With r²SCAN, we obtain for a regular O atom near the interface of SiO2 on Si0.75Ge0.25(001) strained to Si (0.5 Å into the amorphous SiO2 from interface 2, total charge +1, reaction: H in a bond of the channel → H on the interface's O) (remark: one path at one site in one model; an end point may not be fully relaxed; not checked against measurements) a reverse barrier of 1.02 eV. Calculations on the reaction OH* + CF3COOH → O2CCF3* + H2O (surface group's replacement) on hydroxylated monoclinic HfO2(-111), with 2.3 terminal OH and 2.3 bridging OH per nm² (1.31 nm² cell) with RPBE//r2SCAN+rVV10 (remark: not checked against measurements; a barrierless path may exist; a higher saddle may lie on the way; the saddle covers only a later part of the step; the saddle covers only part of the step; the saddle may be that of another motion) yield a reverse reaction barrier relative to the adsorbed product state of 0.32 eV. Calculations on the etch step (*O)SiF3 + HF(g) → *OH + SiF4(g) (HF breaking the last Si-O back bond, with a neighbouring group of the surface as the proton's relay; once the site has reacted with 2 HF) on amorphous SiO2 with 1.4 free OH per nm² (at the Si that starts bonded to F at 1.56, F at 1.57, F at 1.58 and O at 1.59 Å, whose 1.59 Å bond breaks, 1.45 nm² cell) with r2SCAN+rVV10 (remark: this method missed its lab check on barriers; a higher saddle may lie on the way; one patch of a glass that a learned potential made; one site of one small amorphous model; the saddle covers only a later part of the step; the saddle covers only part of the step; the surface is metastable, as it has a lower form) yield an activation energy of the reverse reaction starting from the adsorbed products of 1.81 eV. Calculations on the etch step (*Ge)SiCl3 + *Ge-Cl → *Ge + *Ge + SiCl4(g) (SiCl4 leaving, with a neighbour's Cl; once the site has reacted with 2 Cl2) on Si0.5Ge0.5(100)-(2×1), with one Cl on each dimer atom (at the Si that starts bonded to Cl at 2.07, Cl at 2.07, Cl at 2.08, Cl at 2.68 and Ge at 2.55 Å, whose 2.55 Å bond breaks, 1.22 nm² cell) with RPBE//r2SCAN+rVV10 (remark: r2SCAN+rVV10 missed its lab check on barriers; includes the strain of a crowded layer; may include the relief of strain in an etched pit; one random arrangement of the alloy) yield an activation energy of the reverse reaction starting from the adsorbed products of 3.85 eV. Calculations on the etch step (*N)2(*NH)Si(NH2) + HCl(g) + H2O(g) → (*N)2(*NH)SiCl + H2O(g) + NH3(g) (HCl replacing NH2, with H2O as the proton's relay) on Si3N4(0001) (β phase) covered by NH2 at 6.0 per nm² and NH at 6.0 per nm² (periodic surface cell, 1.50 nm² in area) with HSE06-D3(BJ)//r2SCAN+rVV10 (remark: r2SCAN+rVV10 missed its lab check on barriers; a higher saddle may lie on the way; the saddle covers only a later part of the step; the saddle covers only part of the step) yield an activation energy of the reverse reaction, measured from the adsorbed products of 1.65 eV. Calculations on an In dangling bond (backed by two As and two O) near the interface of Al2O3 on In-terminated InAs(001) (1.0 Å into the InAs from interface 1, the upper cation-terminated (001) face of InAs against Al2O3, total charge 0, reaction: In• + NH3 → In-NH2 + H) with LC-ωPBE (remark: one path at one site in one model; the released atom ends up bonded, not free; an end point may not be fully relaxed; may include a change elsewhere in the stack; not checked against measurements) yield a reverse barrier of 1.32 eV. Calculations on the reaction Ge2H5* + H* → GeH2* + GeH4(g) (elimination from an adsorbed fragment; the group's GeH3 leaves with the other site's H, and its Ge atom bonds to that site) at the two atoms of one dimer (Si-Ge2H5 and Si-H) on otherwise H-passivated Si(001)-(2 × 1) surface (simulation box cross-sectional area: 2.36 nm2) with r2SCAN+rVV10 (remark: not checked against measurements; a higher saddle may lie on the way; other bonds change too; the saddle covers only part of the step) yield a reverse barrier height measured from the adsorbed product state of 1.16 eV. Calculations on the etch step (*O)SiF3 + HF(g) + HF(g) → *OH + HF(g) + SiF4(g) (HF breaking the last Si-O back bond, with a second HF as the proton's relay; once the site has reacted with 2 HF; the site also has a dative bond to *NH2) on amorphous Si2N2O terminated with 1.7 NH2, 3.4 OH and 3.4 NH groups per nm² (at the Si (initially F 1.64/1.64/1.67 Å, N 1.75 Å, O 1.77 Å) where the 1.77 Å bond breaks, 1.18 nm² cell area) with rev-vdW-DF2//r2SCAN+rVV10 (remark: r2SCAN+rVV10 missed its lab check on barriers; a higher saddle may lie on the way; its edge-sharing tetrahedra may be unusually reactive; one patch of a glass that a learned potential made; one site of one small amorphous model; the by-product is still bonded; the reference surface relaxed to a lower form; the relay never takes the proton; the surface is metastable, as it has a lower form) yield an activation energy of the reverse reaction starting from the adsorbed products of 1.40 eV. With RPBE//r2SCAN+rVV10, we obtain for the reaction Zn(C2H5)2(g) + NH2* → NH(ZnC2H5)* + C2H6(g) (exchange with a surface group; the two bonds swap partners) at a surface Ga atom on otherwise clean GaN(10-10) surface (H adsorbed on a neighbouring N atom, 1.32 nm² slab cell) (remark: not checked against measurements; a barrierless path may exist; a higher saddle may lie on the way; the saddle covers only a later part of the step; the saddle covers only part of the step) a reverse reaction barrier relative to the adsorbed product state of 0.61 eV. With r2SCAN+rVV10, we obtain for the etch step *TiI3 + *I → TiI4(g) (the Ti is an adatom, and takes I from the terrace) on Ti(0001) with 3.4 I per nm² on its terrace (1.19 nm² cell) (remark: not checked against measurements; a higher saddle may lie on the way; other bonds change too; r2SCAN+rVV10's magnetism here may be an artefact; the reference surface isn't in its lowest form) an activation energy of the reverse reaction, measured from the adsorbed products of 0.11 eV. With r2SCAN+rVV10, we obtain for the ligand transfer O* + SiF4 → O-SiF3* + F*, which hands F to a top Mg atom (originally bonded to 5 O) on bare MgO(100) (1.41 nm² cell) (remark: not checked against measurements; a higher saddle may lie on the way; a lower path may exist; includes a rearrangement of the surface; the saddle covers only a later part of the step; the saddle covers only part of the step; the saddle may be that of another motion) a reverse barrier of 0.04 eV. Calculations on the reaction O-H* + O-SiH(NMe2)2* → (O)2SiH(NMe2)* + HNMe2 (later ligand exchange; following O-H* + SiH(NMe2)3 → O-SiH(NMe2)2* + HNMe2; the grafted Si is bonded to one O of the surface) on hydroxylated (0001) surface of α-Al2O3 with a bridging OH density of 15.3 nm⁻² (slab model with a 1.37 nm² lateral cell) with RPBE//r2SCAN+rVV10 (remark: r2SCAN+rVV10 missed its lab check on barriers; a higher saddle may lie on the way; a lower path may exist; other bonds change too; the by-product is still bonded) yield a reverse reaction barrier relative to the adsorbed product state of 0.58 eV.